{"formula": "amorphous phase of In-Ga-Zn-O with 10:1:1 cation stoichiometry", "case": "11 O atoms (those within 4 Å of the defect) at an O vacancy (charge 0; the missing O was bonded to 2 In and 1 Ga; nearest metals In at 1.7 Å, Ga at 1.8 Å, In at 2.6 Å, Zn at 3.7 Å and Ga at 3.8 Å)", "xc": "r²SCAN", "remark": "not checked against measurements; a learned potential made the glass", "average O 1s XPS binding-energy shift (initial-state approximation, referenced to the same atoms without the defect) [eV]": 0.02}
{"formula": "gallium on the silicon site near the interface of SiO2 on polar-face Al0.25Ga0.75N", "case": "5.8 Å deep in a-SiO2 on N-face Al0.25Ga0.75N (000-1), interface 2, 4 O neighbours", "xc": "TASK", "remark": "one site in one model; includes a wider rearrangement of the stack; involves a charge at which the stack's own anions bond to each other; the same calculation in HSE06 missed its lab check", "Fermi level position above the Al0.25Ga0.75N VBM where the stable charge state changes between +1 and -1 [eV]": 0.06}
{"formula": "thermal ALD of Ir on Ir(100) from Ir(acac)(CO)2, then NH3", "case": "doses: 10 Pa for 2 s then 100 Pa for 10 s, with 5 s purges, acac: acetylacetonate", "xc": "a mean-field microkinetic model on r²SCAN+rVV10//rev-vdW-DF2 (worse than guessing on published processes)", "remark": "this model missed its lab check; the model has no sink for the precursor's carbon, so any that stays limits growth; no sign that the precursor is stable; saturation is unsure, as dense layers rebuild the surface", "ALD process window, max. temperature (50–400 °C scanned) [°C]": 400}
{"formula": "reaction Ru(PhEt)(chd)* + O* → Ru(cyclo[C(CHCH3)CHCHCHCHCH])(chd)* + OH* on Ru(10-11)", "case": "PhEt: ethylbenzene, chd: 1,3-cyclohexadiene", "xc": "harmonic transition-state theory on r²SCAN+rVV10//rev-vdW-DF2", "remark": "the same calculation in rev-vdW-DF2 missed its lab check on barriers; an adsorbed state has a lower form, perhaps behind a barrier", "log10(kf/s⁻¹) at 200 °C, per site at unit coverages": -3.5, "log10(kf/s⁻¹) at 300 °C, per site at unit coverages": -0.6, "log10(kf/s⁻¹) at 400 °C, per site at unit coverages": 1.5}
{"formula": "amorphous Ga-Zn mixed oxide with a molar Ga-to-Zn ratio of 1:1", "case": "Ga atom (neighbours O at 1.81, 1.82, 1.84 and 1.89 Å; nearest metal Zn at 3.03 Å), pristine, quenched model 8", "xc": "r²SCAN", "remark": "not checked against measurements; a learned potential made the glass", "initial-state Ga 1s core-level shift (CLS) from the mean Ga binding energy in the defect-free film [eV]": 0.34}
{"formula": "single Co adatom on the Cu(100) surface alloy with 25 at.% Zn in the outermost layer", "xc": "transition-state theory on RPBE with r²SCAN+rVV10's prefactor", "remark": "not checked against measurements; the added element's arrangement is assumed", "site-to-site jump frequency per path along the easiest direction at 25 °C [s⁻¹]": 190, "site-to-site jump frequency per path along the easiest direction at 100 °C [s⁻¹]": 22000, "site-to-site jump frequency per path along the easiest direction at 250 °C [s⁻¹]": 5e+06, "site-to-site jump frequency per path along the easiest direction at 400 °C [s⁻¹]": 1e+08}
{"formula": "α-AlF3(01-12) at the hexacoordinated surface site", "case": "ligand transfer F* + Si(CH3)3(NMe2) → NMe2* + SiF(CH3)3, which hands NMe2 to a top Al atom (originally bonded to 6 F), 1.92 nm² supercell", "xc": "ωB97M-V//r²SCAN+rVV10", "remark": "not checked against measurements", "E_ads before reaction (negative = bound) [eV]": -1.56, "energy change of reaction, separated reactants to products after desorption [eV]": 0.28, "final-state energy before desorption, relative to the separated reactants [eV]": -1.36, "E_des of the gaseous product [eV]": 1.64, "ΔE (separated reactants → separated products, most stable surface structure found) [eV]": 0.08}
{"formula": "amorphous phase of In-Ga-Zn-O with 1:1:2 cation stoichiometry", "case": "O atom (bonded to 1 Ga and 2 Zn at 1.82 to 1.95 Å), pristine, quenched model 8", "xc": "r²SCAN with semicore states", "remark": "such values missed their lab check; a learned potential made the glass; the sign means little, as η is near 1", "C_Q(¹⁷O) [MHz]": 4.78}
{"formula": "bilayer of a-HfO2 on top of a-InGaZnO4", "case": "interstitial O (charge +1; spin moment 1 μB; 4.2 Å into the amorphous HfO2 from the interface; nearest its centre are O at 0.0 Å, O at 1.3 Å and Hf at 2.4 Å) in a stack", "xc": "PBEsol on HSE06 geometries", "remark": "atoms' shifts narrowly missed their lab check; one small model of the interface; includes a wider rearrangement of the stack; atoms move off their sites", "change in initial-state O 1s binding energy caused by the defect at one atom 1.3 Å from its centre [eV]": 3.63, "initial-state Hf 4f core-level shift (CLS) in binding energy due to the defect for a single atom at 2.4 Å from its centre (lower in value of 2 inequivalent sites there) [eV]": -0.33, "defect-induced initial-state Hf 4f binding-energy shift for one atom 2.4 Å from the defect center (higher-valued of 2 site types at that distance) [eV]": 0.05, "change in initial-state O 1s binding energy caused by the defect at one atom 2.6 Å from its centre [eV]": 0.26, "initial-state O 1s core-level shift (CLS) in binding energy due to the defect for a single atom at 2.7 Å from its centre (lower in value of 2 inequivalent sites there) [eV]": -0.38, "defect-induced initial-state O 1s binding-energy shift for one atom 2.7 Å from the defect center (higher-valued of 2 site types at that distance) [eV]": 0.26}
{"formula": "ZnO", "sg": "P63mc", "case": "wurtzite structure, under a constant hydrostatic pressure of 8 GPa, in tension along [0001], other stresses relaxed, stress and strain counted from the hydrostatic state", "xc": "r²SCAN", "bond distance r_Zn–O (bond with the largest elongation, ε_tensile = 12.5%) [angstrom]": 1.994, "bond distance r_Zn–O (bond with the largest elongation, ε_tensile = 15%) [angstrom]": 2.020, "bond distance r_Zn–O (bond with the largest elongation, ε_tensile = 17.5%) [angstrom]": 2.053, "bond distance r_Zn–O (bond with the largest elongation, ε_tensile = 20%) [angstrom]": 2.103, "bond distance r_Zn–O (bond with the largest elongation, ε_tensile = 22.5%) [angstrom]": 2.189, "bond distance r_Zn–O (bond with the largest elongation, ε_tensile = 23.8%) [angstrom]": 2.253}
{"formula": "InMe3 adsorbed on α-cristobalite SiO2(101) with 4.9 OCH3 per nm²", "case": "associative (non-dissociative) adsorption at 0.61 nm⁻²", "xc": "rev-vdW-DF2//r²SCAN+rVV10", "remark": "not checked against measurements; at best metastable, as a reacted form is lower in r2SCAN+rVV10", "adsorption energy, negative when adsorption is favourable [eV]": -0.54}
{"formula": "amorphous phase of In-Ga-Zn-O with 2:3:1 cation stoichiometry", "case": "Zn atom (bonded to 4 O; 3.00 Å from the defect) at an O vacancy holding one H (charge -1; as H on metal; the missing O was bonded to 1 In and 2 Ga; nearest metals Ga at 1.7 Å, In at 1.8 Å, Ga at 2.1 Å, Ga at 3.0 Å and Ga at 3.5 Å)", "xc": "r²SCAN", "remark": "such values missed their lab check; a learned potential made the glass; the structure isn't a minimum in HSE06; metals trap two of the electrons, and in HSE06 such forms are almost never as stable as charge +1; includes a lasting rearrangement of the glass", "C_Q(⁶⁷Zn) [MHz]": 23.4, "asymmetry parameter η of the electric field gradient tensor": 0.56}
{"formula": "saddle point for N migration into the Mo(100) surface", "case": "N coverage 5.0 nm⁻² (4 per cell), least strongly bound atom between its lowest-energy surface and subsurface (depth ≤ 2.15 Å) sites, others stay on the surface", "xc": "rev-vdW-DF2", "height of the nitrogen atom over the uppermost atoms of the pristine surface [angstrom]": -0.95, "distance between N and the closest Mo atom [angstrom]": 1.93, "nearest-neighbor N–N distance between this atom and the rest of the layer [angstrom]": 3.88, "N Bader charge [e]": -1.43}
{"formula": "wurtzite Al0.67Sc0.33N(0001) capacitor with short-circuited Pt(111) electrodes", "case": "8 cation monolayers, zigzag cation ordering, fcc Pt electrodes strained to the film's in-plane lattice, abrupt single-domain, electrode metal of the first plane at the top interface swapped for Ta, P pointing from the bottom interface toward the top one", "xc": "HSE06 band edges on the r²SCAN+rVV10 line-up", "remark": "this method missed its lab check; an electrode reconstructed", "EC − EF at the interface that the polarisation points away from [eV]": 2.21, "electron injection barrier at the electrode to which the polarization points [eV]": 2.16, "p-type SBH (polarization away from the interface) [eV]": 1.99, "hole barrier height for polarization directed toward the interface [eV]": 2.05}
{"formula": "m-ZrO2(-111) fluorinated to 18.0 F per nm²", "case": "ligand transfer F* + SiCl(CH3)3 → Cl* + SiF(CH3)3, which hands Cl to a top Zr atom (originally bonded to 5 F and 3 O), 1.33 nm² supercell", "xc": "HSE06-D3(BJ)//r²SCAN+rVV10", "remark": "r2SCAN+rVV10 missed its lab check on barriers; a lower path may exist; other bonds change too; the product has a lower form; the starting site has a lower form; the surface is metastable, as it has a lower form", "overall activation barrier including product desorption (maximum energy increase from any state to a subsequent one) [eV]": 1.45}
{"formula": "bare, unpassivated (110) InP", "case": "C atom (bonded to 3 H and N; one of 8 alike) of intact adsorbed Hf(NMe2)4, adsorbate coverage of 0.68 per nm²", "xc": "r²SCAN+rVV10", "d_min(C–H) [angstrom]": 1.09, "max. C-H bond distance [angstrom]": 1.10, "interatomic distance between bonded C and N atoms [angstrom]": 1.47, "height along the surface normal, measured from the adsorbate-free slab's topmost heavy atom [angstrom]": 1.9}
{"formula": "baddeleyite-type hafnium oxide", "case": "pair made of an oxygen self-interstitial and a substitutional tungsten impurity at the hafnium site, charge -1, spin 1/2, about C1 symmetry, nucleus: O with 1 W at 2.05 Å, 2 Hf at 2.06 to 2.09 Å and 1 O at 2.33 Å, 2.05 Å from the atom with the most spin", "xc": "PBEsol on HSE06 geometries", "isotropic hyperfine parameter a for ¹⁷O [MHz]": -0.74, "¹⁷O anisotropic HFCC A_aniso (A∥ = A_iso + 2A_aniso) [MHz]": -3.35, "spin-up minus spin-down electron count in the atom's Voronoi cell [electrons]": 0.022}
{"formula": "β-phase Si3N4(0001) with surface densities of 6.0 nm⁻² for fluorine and 6.0 nm⁻² for NH", "case": "ligand transfer F* + SiCl2(CH3)2 → Cl* + SiFCl(CH3)2, which hands Cl to a top Si atom (originally bonded to 3 N and 1 F), 1.50 nm² supercell", "xc": "RPBE//r²SCAN+rVV10", "remark": "not checked against measurements", "E_ads before reaction (negative = bound) [eV]": 0.24, "energy change of reaction, separated reactants to products after desorption [eV]": 0.29, "final-state energy before desorption, relative to the separated reactants [eV]": 0.60, "E_des of the gaseous product [eV]": -0.31}
{"formula": "CCCHC(CF2)O* → CCCHC(CF)O* + F* on Al/Cu-terminated θ-CuAl2(101)", "xc": "optB88-vdW//rev-vdW-DF2", "remark": "the same calculation in rev-vdW-DF2 missed its lab check", "activation barrier relative to the adsorbed reactant [eV]": 0.47}
{"formula": "amorphous phase of In-Ga-Zn-O with 1:2:1 cation stoichiometry", "case": "O atom (bonded to 1 In, 2 Ga and 1 Zn; 3.03 Å from the defect) at interstitial H (charge +1; as a hydroxyl; nearest metals Zn at 2.4 Å, Ga at 2.4 Å, In at 2.6 Å, In at 2.6 Å and In at 2.7 Å)", "xc": "LAK on r²SCAN geometries", "remark": "such values missed their lab check; a learned potential made the glass", "C_Q(¹⁷O) [MHz]": -2.54}
{"formula": "α-alumina", "sg": "R-3c", "case": "pair made of a substitutional zirconium impurity at the aluminum site and a substitutional magnesium impurity at the aluminum site, charge -1, spin 1/2, about C1 symmetry, nucleus: O with 3 Al at 1.80 to 1.95 Å and 1 Zr at 2.09 Å, 2.09 Å from the atom with the most spin", "xc": "HSE", "principal component of A(¹⁷O) with the smallest absolute value [MHz]": 5.92, "principal component of A(¹⁷O) with the second-largest magnitude [MHz]": 6.31, "principal component of A(¹⁷O) with the largest absolute value [MHz]": -11.5, "core-polarisation term of the isotropic ¹⁷O HFCC [MHz]": 2.97}
{"formula": "amorphous Ga-Zn mixed oxide with a molar Ga-to-Zn ratio of 1:2", "case": "Zn atom (bonded to 4 O at 1.93 to 2.10 Å), pristine, quenched model 3", "xc": "LAK on r²SCAN geometries", "remark": "such values missed their lab check; a learned potential made the glass", "C_Q(⁶⁷Zn) [MHz]": 21.0}
{"formula": "dissociation of adsorbed CH3OH into adsorbed CH3O and H on Rh(211) at an EtCp precoverage of 1.7 nm⁻²", "case": "supercell area of 1.78 nm²", "xc": "r²SCAN+rVV10//rev-vdW-DF2", "remark": "the same calculation in rev-vdW-DF2 missed its lab check on clean surfaces' barriers; the slab's lower magnetic state isn't used", "activation barrier relative to the adsorbed reactant [eV]": 0.59, "Ea of the reverse step, with the products adsorbed apart as the reference [eV]": 1.19}
{"formula": "amorphous In-Ga mixed oxide with a molar In-to-Ga ratio of 1:2", "case": "Ga atom (bonded to 4 O; 3.29 Å from the defect) at an O vacancy (charge 0; the missing O was bonded to 1 In and 2 Ga; nearest metals Ga at 1.5 Å, In at 1.5 Å, Ga at 2.5 Å, Ga at 3.3 Å and In at 3.4 Å)", "xc": "LAK on r²SCAN geometries", "remark": "such values missed their lab check; a learned potential made the glass", "C_Q(⁷¹Ga) [MHz]": 12.4}
{"formula": "4H-silicon carbide", "case": "pair made of a substitutional vanadium impurity at the silicon site and a carbon-on-silicon antisite, 4H polytype, charge 0, spin 1/2, on the quasi-cubic site of Si and the quasi-cubic site of Si, about C1 symmetry, nucleus: C with 1 C at 1.62 Å, 2 Si at 1.93 to 1.94 Å and 1 V at 1.99 Å, 1.99 Å from the atom with the most spin", "xc": "HSE", "smallest-magnitude principal value of the ¹³C hyperfine tensor [MHz]": -19.6, "A(¹³C) principal value (second largest in magnitude) [MHz]": -22.3, "principal ¹³C hyperfine coupling constant of largest magnitude [MHz]": -25.5, "core spin-polarisation contribution to the ¹³C Fermi contact term [MHz]": 5.81}
{"formula": "HZO (HfZrO4)", "sg": "Pc", "case": "substitutional rhodium impurity at the hafnium site, total magnetic moment 0 μB for q = -3 and 1 μB for q = -4, metastable configuration at q = -3", "xc": "HSE", "remark": "it has rearranged away from the named sites; one charge is never the lowest (negative U)", "ε(4−/3−) − Ev [eV]": 4.75, "Ec − ε(4−/3−) [eV]": 0.87}
{"formula": "tungsten (W)", "sg": "Im-3m", "case": "ordered alloy formed by replacing 1 out of every 16 W atoms with Cr, neutral W15Cr supercell, space group Pm-3m, uniaxial tension along [100], transverse stresses relaxed", "xc": "r²SCAN", "remark": "run without spin, though a magnetic state lies lower at the highest stress", "lateral strain ε_lat parallel to [010] at 15% axial extension [%]": -4.4, "lateral strain ε_lat parallel to [010] at 17.5% axial extension [%]": -5.3, "lateral strain ε_lat parallel to [010] at 20% axial extension [%]": -6.4}
{"formula": "bixbyite yttrium oxide", "case": "pair made of a substitutional hafnium impurity at the yttrium site and a substitutional aluminum impurity at the yttrium site, net charge -1, two Y sites with Y–O bond lengths of 2.25–2.33 Å (×6) and 2.28 Å (×6) respectively", "xc": "r²SCAN", "remark": "such values missed their lab check, which had only other elements", "initial-state Y 3d core-level shift ΔEB with respect to the perfect crystal for the atom at 3.0 Å from the defect centre [eV]": 0.05, "initial-state Y 3d core-level shift ΔEB with respect to the perfect crystal for the atom at 3.3 Å from the defect centre [eV]": -0.36, "initial-state Y 3d core-level shift ΔEB with respect to the perfect crystal for the atom at 3.8 Å from the defect centre [eV]": -0.08, "initial-state Y 3d core-level shift ΔEB with respect to the perfect crystal for the atom at 4.0 Å from the defect centre [eV]": -0.57, "initial-state Y 3d core-level shift ΔEB with respect to the perfect crystal for the atom at 4.5 Å from the defect centre [eV]": -0.15, "initial-state Y 3d core-level shift ΔEB with respect to the perfect crystal for the atom at 4.9 Å from the defect centre [eV]": -0.42}
{"formula": "A-lanthanum oxide", "case": "pair made of a hydrogen interstitial and an oxygen-site vacancy, charge -3, spin 1, on the O site with 4 La at a mean 2.39 Å, about C3v symmetry, nucleus: La with 6 O at 2.41 to 2.87 Å, 3.71 Å from the atom with the most spin", "xc": "PBEsol on HSE06 geometries", "remark": "hardly checked against measurements for such a metal; not fully relaxed; the orbital term is left out, and may be large; the isotropic part lacks core polarization", "¹³⁹La isotropic hyperfine coupling constant [MHz]": -49.5, "anisotropic HF constant b of ¹³⁹La (defined by A∥ = a + 2b) [MHz]": 0.32}
{"formula": "Sc–O bond cleavage in ScF2(H2O)-OSc(OH)2(H2O) (a cluster model of Sc2O3) by HF in aqueous solution", "case": "with 3 extra explicit water molecules and 1 M etchant, route where the new group first attaches to the metal", "xc": "r²SCAN-D4/SMD//B3LYP-D4", "remark": "this method missed its lab check; includes the metal's uptake of water; the metal may hold too few waters; forms with a further bridge, which can be much lower, were left out", "relative Gibbs energy of the pre-reactive complex (25 °C, separated reactants as zero) [kJ/mol]": -95.7, "G_rel of the 1st TS (forming Sc–F bond, 25 °C, zero at separated reactants) [kJ/mol]": -78.2, "Gibbs free energy of TS2 (Sc–O bond cleavage) relative to the separated reactants at 25 °C [kJ/mol]": -88.4, "relative Gibbs energy of the post-reaction complex (25 °C, separated reactants as zero) [kJ/mol]": -103.6}
{"formula": "the reaction HfH(cyclo[CCHCHCHCH])(Cp)* → HfH(Cp)* + cyclo[CCHCHCHCH]* on Hf/N-terminated HfN(100)", "xc": "rev-vdW-DF2", "remark": "the saddle has no imaginary mode on a rigid slab", "Hf-C separation at the saddle point for the dissociating bond [angstrom]": 4.11, "transition-state net Bader charge of the adsorbate [e]": -1.43, "change in forward activation energy on including zero-point energy [eV]": -0.14}
{"formula": "interstitial O near the interface of orthorhombic Hf0.5Zr0.5O2(100) on amorphous Al2O3", "case": "2.4 Å into the amorphous Al2O3 from interface 1, bonded to 4 Al at charge 0, bonded to 3 Al at charge -2", "xc": "HSE", "remark": "one site in one model; a metastable level; not converged with the cell's size; this method missed its lab check; includes rebonding", "ε_vert(-1 → -2) − E_VBM(orthorhombic Hf0.5Zr0.5O2) [eV]": 4.19, "lattice relaxation energy following the vertical -1 → -2 transition [eV]": 2.06, "ε_vert(-2 → -1) − E_VBM(orthorhombic Hf0.5Zr0.5O2) [eV]": 0.67, "lattice relaxation energy following the vertical -2 → -1 transition [eV]": 1.46, "ΔQ = (Σ mi ΔR_i²)^½ between charge states -1 and -2 [amu^½ Å]": 3.4}